DFT results

DFT-r2SCAN gives Ga5AlAs5Sb in Cm an a of 7.033 Å, a unit-cell edge length b of 12.20 Å and a c lattice constant of 7.036 Å.

DFT-r2SCAN gives BaAu3Si in I4mm an a of 4.713 Å, a c lattice constant of 10.19 Å, a mass density of 11.09 g/cc, an average nearest-neighbor distance ⟨dNN⟩ of 2.667 Å and a closest atom–atom distance of 2.465 Å.

DFT-PBEsol gives neutral S_Sn (site 4 of 4) in Pb2Sn4S3Se3 in P3m1 (36-atom cell) a mean outward relaxation of the nearest neighbours around the defect of 0.170 Å and a maximum change in position of a host atom of 0.782 Å.

DFT-HSE06 gives Si4CSnGe2 in Cm a calculated energy gap of 0.0 eV.